At the r2SCAN meta-GGA level, a neutral zinc vacancy defect (next to 4 Rh and 4 Zn) in orthorhombic Sr$_{2}$Rh$_{5}$Zn$_{5}$ (space group Pmmm) (24 atoms per supercell) shows an electronic density of states near the Fermi level (within about 0.4 eV) of 0.635 states/eV per atom. At the AM05 level, a gallium dopant on a zinc site in tetragonal SrCa$_{2}$Zn$_{2}$ (space group P4/mbm) (substitution level 1/12) shows an electronic density of states near the Fermi level (within about 0.4 eV) of 0.800 states/eV per atom. According to r2SCAN meta-GGA, neutral antisite rhodium on the hafnium sublattice in tetragonal YHf$_{2}$Rh$_{3}$ (space group P4/mmm) (24 atoms per supercell) has an electronic density of states near the Fermi level (within about 0.4 eV) of 0.671 states/eV per atom. At the r²SCAN+rVV10 level, a neutral chromium vacancy defect (next to 8 V) in tetragonal V$_{3}$Cr$_{5}$ (space group P4/mmm) (32 atoms per supercell) shows an electronic density of states near the Fermi level (within about 0.4 eV) of 0.747 states/eV per atom. According to HSEsol, a gold dopant on a copper site (site 1 of 3) in rhombohedral Ca$_{3}$Cu$_{4}$ (space group R$\bar{3}$) (substitution level 1/16) has an electronic density of states near the Fermi level (within about 0.4 eV) of 0.368 states/eV per atom. At the HSE06 hybrid DFT level, orthorhombic YRhGe (space group Pnma) shows an electronic density of states near the Fermi level (within about 0.4 eV) of 0.356 states/eV per atom. At the r²SCAN+SOC level, MgY3Pd2CuAl2 (space group Amm2) shows an electronic density of states near the Fermi level (within about 0.4 eV) of 0.589 states/eV per atom. According to DFT (PBEsol), a neutral silver vacancy defect (next to 8 Ag and 4 Pd) in triclinic Pd$_{2}$Ag$_{5}$ (space group P$\bar{1}$) (28 atoms per supercell) has an electronic density of states near the Fermi level (within about 0.4 eV) of 0.309 states/eV per atom. According to r2SCAN meta-GGA, a neutral silver vacancy defect (site 2 of 7) in orthorhombic AuAg$_{14}$Bi (space group Amm2) (32 atoms per supercell) has an electronic density of states near the Fermi level (within about 0.4 eV) of 0.289 states/eV per atom. At the MGGAC level, a neutral zirconium vacancy defect (site 2 of 2) in hexagonal Zr$_{4}$InC$_{2}$Se (space group P$\bar{6}$m2) (32 atoms per supercell) shows an electronic density of states near the Fermi level (within about 0.4 eV) of 0.337 states/eV per atom. According to HISS, a neutral zinc vacancy defect (13-fold site) in tetragonal BaLa$_{2}$Zn$_{3}$ (space group P4/mmm) (24 atoms per supercell) has an electronic density of states near the Fermi level (within about 0.4 eV) of 0.724 states/eV per atom. According to DFT (PBEsol), tetragonal VPt$_{12}$Pd$_{3}$ (space group P4/mmm) has an electronic density of states near the Fermi level (within about 0.4 eV) of 1.341 states/eV per atom.